Ca,O-codoped wurtzite Al$_{0.75}$Sc$_{0.25}$N with 4.17% of the cation sites occupied by Ca and 4.17% of the anion sites by O, stress-free, Al$_{34}$Sc$_{12}$Ca$_2$N$_{46}$O$_2$ SQS supercell, one configuration, monodomain; HSE06 (remark: not checked against measurements); piezoelectric constant e33: 2.24 C/m²; piezoelectric constant e31: -0.71 C/m²; piezoelectric constant e15: -0.29 C/m²; piezoelectric constant e31,f of a clamped film: -1.92 C/m²
hafnium-doped wurtzite AlN (18.8% of the cation sites) with 6.25% compensating cation vacancies, stress-free, Al$_{36}$Hf$_9$N$_{48}$ SQS supercell, one configuration, monodomain; HSE06 (remark: not checked against measurements); piezoelectric constant e33: 2.89 C/m²; piezoelectric constant e31: -0.43 C/m²; piezoelectric constant e15: -0.30 C/m²; piezoelectric constant e31,f of a clamped film: -1.84 C/m²
wurtzite ZnO co-doped with Li (4.17% of cation sites) and In (4.17% of cation sites), stress-free, Zn$_{44}$Li$_2$In$_2$O$_{48}$ SQS supercell, one configuration, monodomain; PBEsol (remark: not checked against measurements); piezoelectric constant e33: 1.31 C/m²; piezoelectric constant e31: -0.66 C/m²; piezoelectric constant e15: -0.50 C/m²; piezoelectric constant e31,f of a clamped film: -1.33 C/m²
wurtzite AlN with Sr on 4.17% of the cation sites and Ge on 4.17% of the cation sites, stress-free, one quasi-random Al44Sr2Ge2N48 cell, single domain; PBEsol (remark: not checked against measurements); piezoelectric constant e33: 1.55 C/m²; piezoelectric constant e31: -0.55 C/m²; piezoelectric constant e15: -0.39 C/m²; piezoelectric constant e31,f of a clamped film: -1.04 C/m²
ZrO$_2$ (polar orthorhombic Pca2₁) doped with Ca on 9.38% of the cation sublattice and charge-balanced by vacancies on 4.69% of O sites, fully relaxed (zero stress), one Zr$_{29}$Ca$_3$O$_{61}$ SQS realization, single ferroelectric domain, Voigt axes 1 ∥ long lattice vector and 3 ∥ P counted from fluorite; PBEsol (remark: not checked against measurements; the polar phase is strongly distorted; functionals disagree widely); piezoelectric constant e33: -0.77 C/m²
gadolinium-doped wurtzite Ga$_{0.75}$Sc$_{0.25}$N (16.7% of cation sites), stress-free, Ga$_{28}$Sc$_{12}$Gd$_8$N$_{48}$ SQS supercell, one configuration, monodomain; r²SCAN+rVV10 (remark: not checked against measurements); piezoelectric constant e33: 2.10 C/m²; piezoelectric constant e31: -0.58 C/m²; piezoelectric constant e15: -0.30 C/m²; piezoelectric constant e31,f of a clamped film: -1.87 C/m²
polar orthorhombic (Pca21) ZrO2 with N on 1.56% of the anion sites and F on 1.56% of the anion sites, cell and ions relaxed to zero stress, Zr$_{32}$O$_{62}$NF cell, single-domain state, 1 along the long axis, 3 along P measured from the fluorite phase; LDA (remark: not checked against measurements); piezoelectric constant e33: -1.61 C/m²; piezoelectric constant e31: -1.15 C/m²; piezoelectric constant e32: -1.64 C/m²; piezoelectric constant e15: -0.19 C/m²; piezoelectric constant e24: 0.74 C/m²
polar orthorhombic (Pca21) HfO2 with Al on 3.12% of the cation sites and Ta on 3.12% of the cation sites, stress-free, one quasi-random Hf30AlTaO64 cell, single domain, axis 1 the long one and 3 along the polarization as counted from fluorite; HSE06 (remark: not checked against measurements); piezoelectric constant e33: -1.43 C/m²; piezoelectric constant e31: -2.35 C/m²; piezoelectric constant e32: -1.54 C/m²; piezoelectric constant e15: -0.42 C/m²; piezoelectric constant e24: 0.56 C/m²
Hf$_{0.5}$Zr$_{0.5}$O$_2$ in the polar orthorhombic Pca2_1 structure with Gd replacing 6.25% and Ce replacing 3.12% of the cations, charge-balanced by vacancies on 1.56% of the O sites, fully relaxed (zero stress), one Zr$_{15}$Hf$_{14}$Gd$_2$CeO$_{63}$ SQS realization, single ferroelectric domain, Voigt axes 1 ∥ long lattice vector and 3 ∥ P counted from fluorite; PBEsol (remark: not checked against measurements); piezoelectric constant e33: -1.31 C/m²; piezoelectric constant e31: -1.11 C/m²; piezoelectric constant e32: -1.50 C/m²; piezoelectric constant e15: -0.12 C/m²; piezoelectric constant e24: 0.71 C/m²
HfO$_2$ (polar orthorhombic Pca2₁) doped with Gd on 6.25% of the cation sublattice and charge-balanced by vacancies on 1.56% of O sites, film orientation (111), biaxial strain -1%, alloy model: one Hf$_{30}$Gd$_2$O$_{63}$ SQS, domain state: single, tensor axes: 1 = long axis, 3 = P direction from the fluorite reference; PBEsol (remark: not checked against measurements); piezoelectric constant e33: -1.40 C/m²; piezoelectric constant e31: -1.13 C/m²; piezoelectric constant e32: -1.36 C/m²; piezoelectric constant e15: -0.14 C/m²; piezoelectric constant e24: 0.68 C/m²
ZrO$_2$ (polar orthorhombic Pca2₁) doped with Ca on 3.12% of the cation sublattice and charge-balanced by vacancies on 1.56% of O sites, film orientation (001), biaxial strain +2%, alloy model: one Zr$_{31}$CaO$_{63}$ SQS, domain state: single, tensor axes: 1 = long axis, 3 = P direction from the fluorite reference; r²SCAN+rVV10 (remark: not checked against measurements); piezoelectric constant e33: -2.09 C/m²; piezoelectric constant e31: -2.71 C/m²; piezoelectric constant e32: -2.15 C/m²; piezoelectric constant e15: -0.50 C/m²; piezoelectric constant e24: 0.53 C/m²
scandium-doped wurtzite AlN (16.7% of cation sites), stress-free, Al$_{40}$Sc$_8$N$_{48}$ SQS supercell, one configuration, monodomain; r²SCAN+rVV10; piezoelectric constant e33: 1.99 C/m²; piezoelectric constant e31: -0.69 C/m²; piezoelectric constant e15: -0.29 C/m²; piezoelectric constant e31,f of a clamped film: -1.57 C/m²
ZrO$_2$ (polar orthorhombic Pca2₁) doped with Gd on 12.5% of the cation sublattice and charge-balanced by vacancies on 3.12% of O sites, film orientation (111), biaxial strain 0%, alloy model: one Zr$_{28}$Gd$_4$O$_{62}$ SQS, domain state: single, tensor axes: 1 = long axis, 3 = P direction from the fluorite reference; r2SCAN (remark: not checked against measurements; a more distorted form of the stress-free polar phase is lower; functionals disagree widely); piezoelectric constant e33: -0.80 C/m²
polar orthorhombic (Pca21) Hf0.5Zr0.5O2 with Sc on 6.25% of the cation sites and compensating vacancies on 1.56% of the O sites, (111) film at 0% biaxial strain, one quasi-random Hf15Zr15Sc2O63 cell, single domain, axis 1 the long one and 3 along the polarization as counted from fluorite; r2SCAN (remark: not checked against measurements); piezoelectric constant e33: -1.10 C/m²; piezoelectric constant e31: -1.54 C/m²; piezoelectric constant e32: -1.48 C/m²; piezoelectric constant e15: -0.24 C/m²; piezoelectric constant e24: 0.67 C/m²
wurtzite Al$_{0.75}$Sc$_{0.25}$N with substitutional Be on 18.8% of cations, charge-compensated by N vacancies on 6.25% of the N sublattice, stress-free, Al$_{27}$Sc$_{12}$Be$_9$N$_{45}$ SQS supercell, one configuration, monodomain; LDA (remark: not checked against measurements); piezoelectric constant e33: 2.81 C/m²; piezoelectric constant e31: -0.66 C/m²; piezoelectric constant e15: -0.11 C/m²; piezoelectric constant e31,f of a clamped film: -2.81 C/m²
HfO$_2$ (polar orthorhombic Pca2₁) doped with Sr on 3.12% of the cation sublattice and charge-balanced by vacancies on 1.56% of O sites, film orientation (001), biaxial strain 0%, alloy model: one Hf$_{31}$SrO$_{63}$ SQS, domain state: single, tensor axes: 1 = long axis, 3 = P direction from the fluorite reference; r2SCAN (remark: not checked against measurements); piezoelectric constant e33: -1.27 C/m²; piezoelectric constant e31: -1.74 C/m²; piezoelectric constant e32: -1.54 C/m²; piezoelectric constant e15: -0.31 C/m²; piezoelectric constant e24: 0.54 C/m²
wurtzite AlN co-doped with Mg (37.5% of cation sites) and Mo (12.5% of cation sites), stress-free, Al$_{24}$Mg$_{18}$Mo$_6$N$_{48}$ SQS supercell, one configuration, monodomain; HSE06 (remark: not checked against measurements; an electronic state is unsure); piezoelectric constant e33: 2.41 C/m²; piezoelectric constant e31: -0.37 C/m²; piezoelectric constant e15: -0.24 C/m²; piezoelectric constant e31,f of a clamped film: -1.82 C/m²
wurtzite AlN with substitutional Ca on 18.8% of cations, charge-compensated by N vacancies on 6.25% of the N sublattice, stress-free, Al$_{39}$Ca$_9$N$_{45}$ SQS supercell, one configuration, monodomain; PBEsol (remark: not checked against measurements); piezoelectric constant e33: 1.32 C/m²; piezoelectric constant e31: -0.50 C/m²; piezoelectric constant e15: -0.32 C/m²; piezoelectric constant e31,f of a clamped film: -1.12 C/m²
wurtzite AlN co-doped with Li (12.5% of cation sites) and Hf (25% of cation sites), stress-free, Al$_{30}$Hf$_{12}$Li$_6$N$_{48}$ SQS supercell, one configuration, monodomain; PBEsol (remark: not checked against measurements); piezoelectric constant e33: 3.52 C/m²; piezoelectric constant e31: -0.80 C/m²; piezoelectric constant e15: -0.19 C/m²; piezoelectric constant e31,f of a clamped film: -3.91 C/m²
Ce-alloyed polar Pca2₁ ZrO$_2$ with Ce on 3.12% of cation sites, fully relaxed (zero stress), one Zr$_{31}$CeO$_{64}$ SQS realization, single ferroelectric domain, Voigt axes 1 ∥ long lattice vector and 3 ∥ P counted from fluorite; r²SCAN+rVV10 (remark: not checked against measurements); piezoelectric constant e33: -1.73 C/m²; piezoelectric constant e31: -1.66 C/m²; piezoelectric constant e32: -1.92 C/m²; piezoelectric constant e15: -0.24 C/m²; piezoelectric constant e24: 0.73 C/m²
lanthanum-doped wurtzite AlN (8.33% of cation sites), single-domain (0001) epitaxial film, -2% biaxial strain, alloy modeled by one Al$_{44}$La$_4$N$_{48}$ SQS; r²SCAN+rVV10 (remark: not checked against measurements); piezoelectric constant e33: 1.16 C/m²; piezoelectric constant e31: -0.68 C/m²; piezoelectric constant e15: -0.59 C/m²; piezoelectric constant e31,f of a clamped film: -1.03 C/m²
Sc-substituted wurtzite AlN (16.7% of all cation sites) with substitution limited to every second c-plane cation layer, fully relaxed Al$_{40}$Sc$_8$N$_{48}$ supercell, single-domain; r²SCAN+rVV10; piezoelectric constant e33: 1.82 C/m²; piezoelectric constant e31: -0.64 C/m²; piezoelectric constant e15: -0.30 C/m²; piezoelectric constant e31,f of a clamped film: -1.39 C/m²
Hf$_{0.5}$Zr$_{0.5}$O$_2$ (polar orthorhombic Pca2₁) doped with Ca on 6.25% of the cation sublattice and charge-balanced by vacancies on 3.12% of O sites, film orientation (111), biaxial strain -2%, alloy model: one Hf$_{15}$Zr$_{15}$Ca$_2$O$_{62}$ SQS, domain state: single, tensor axes: 1 = long axis, 3 = P direction from the fluorite reference; PBEsol (remark: not checked against measurements); piezoelectric constant e33: -1.67 C/m²; piezoelectric constant e31: -0.52 C/m²; piezoelectric constant e32: -1.81 C/m²; piezoelectric constant e15: -0.13 C/m²; piezoelectric constant e24: 0.66 C/m²
wurtzite GaN with Li on 4.17% of the cation sites and P on 4.17% of the cation sites, stress-free, one quasi-random Ga44Li2P2N48 cell, single domain; LDA (remark: not checked against measurements); piezoelectric constant e33: 0.80 C/m²; piezoelectric constant e31: -0.46 C/m²; piezoelectric constant e15: -0.31 C/m²; piezoelectric constant e31,f of a clamped film: -0.66 C/m²